formula & symmetry & case & method & remark & result \\
\hline
monoclinic HfO2 & P21/c & Si on Hf's site next to W on Hf's site, net spin 0 μB at charge +2 and 1 μB at charge +1 & HISS & this method missed its lab check & transition level above valence band (+2/+1) 3.52 eV; transition level below conduction band (+2/+1) 3.05 eV \\
the product complex of the gas-phase ligand exchange IrCl3 + SiH2Cl2 → IrHCl2 + SiHCl3 & - & triplet & ωB97X-D3(BJ) & - & Ir-Cl distance (bond that the reaction breaks) 2.75 Å; Ir-Cl Mayer bond order (bond that the reaction breaks) 0.14; Si-H distance (bond that the reaction breaks) 4.50 Å; Si-H Mayer bond order (bond that the reaction breaks) 0.00; Ir-H distance (bond that the reaction forms) 1.54 Å; Ir-H Mayer bond order (bond that the reaction forms) 0.95 \\
Si$_2$Cl$_6$(ads) → SiCl$_2$SiCl$_3$(ads) + Cl(ads) on Si-terminated Mo$_3$Si(110), CO-precovered at 3.0 nm⁻² & - & slab cell with a surface area of 1.35 nm² & harmonic transition-state theory on r2SCAN+rVV10//rev-vdW-DF2 & the same calculation in rev-vdW-DF2 missed its lab check on clean surfaces' barriers; any barrier to entering the layer is left out; DFT didn't follow the whole path; may be too fast, as any rise to the separated fragments isn't counted & log10 of the reaction probability per collision from the gas (300 °C, if the layer doesn't block it) -0.4 \\
added Ir atom in a-Y$_2$Si$_2$O$_7$ & - & q = +1, E$_F$ = E$_g$/2 above the VBM, average of the lowest-energy sites of all cells & r2SCAN+rVV10 on r2SCAN geometries & not checked against measurements; a learned potential made the glass; the glass settled further in some cells & solution energy (against bulk Ir) 3.30 eV; solution energy (against a free Ir atom) -4.28 eV \\
zinc-blende GaAs & F-43m & B on Ga's site next to a vacancy of As, net spin 0 μB at charge +1 and 1 μB at charge 0, in a metastable form at charge 0 & HSE06 + one-dimensional multiphonon theory & from an extrapolated curve; other routes probably dominate; such values missed their lab check badly, and real capture can be far faster & direct multiphonon capture cross-section at 300 K (hole capture at charge 0) 1.5e-22 cm²; direct multiphonon capture cross-section at 450 K (hole capture at charge 0) 8.7e-21 cm²; direct multiphonon capture coefficient at 300 K (hole capture at charge 0) 2.3e-15 cm³/s; activation energy of the capture cross-section near 300 K (hole capture at charge 0) 0.26 eV \\
HfN & Fm-3m & Sc on Hf's site at the coherent twin boundary through the cations on (111) & DFT (r2SCAN) & - & Bader charge of Sc (on the site nearest the fault plane) 1.63 e; distance from Sc to its nearest atom (on the site nearest the fault plane) 2.331 Å; Bader charge of Sc (far from the fault) 1.73 e; distance from Sc to its nearest atom (far from the fault) 2.259 Å; relaxation volume (far from the fault) -0.8 Å³ \\
amorphous In-Zn-O with In:Zn = 2:1 & - & In atom (neighbours O at 2.02, 2.27, 2.27 and 2.30 Å; H at 1.77 Å; nearest metal In at 3.01 Å; 1.77 Å from the defect) at an O vacancy holding one H (charge -1; as H on metal; the missing O was bonded to 3 In and 1 Zn; nearest metals In at 1.8 Å, In at 2.3 Å, Zn at 2.7 Å, In at 3.7 Å and In at 3.8 Å) & LAK on r2SCAN geometries & such values missed their lab check, which had only other elements; a learned potential made the glass; it may ionize in a larger cell; metals trap two of the electrons, and in HSE06 such forms are almost never as stable as charge +1 & quadrupole coupling C_Q of ¹¹⁵In -431 MHz; field-gradient asymmetry η 0.29 \\
amorphous In-Zn-O with In:Zn = 1:2 & - & O atom (bonded to 2 In and 2 Zn; 3.19 Å from the defect) at interstitial H (charge -1; as H on metal; nearest metals In at 1.9 Å, In at 2.0 Å, Zn at 2.8 Å, In at 2.9 Å and Zn at 3.1 Å) & DFT (r2SCAN) & such values missed their lab check; a learned potential made the glass; usually not the lowest form at this charge & quadrupole coupling C_Q of ¹⁷O 4.91 MHz; field-gradient asymmetry η 0.12 \\